First-principles data

At the rev-vdW-DF2 level, Sr2CdAgIn2 (Cm) (remark: doubtful: it includes the strain energy of another functional's geometry) shows a formation energy referenced to the Imm2 phases of SrAgIn and SrCdIn of -4.098 meV atom⁻¹.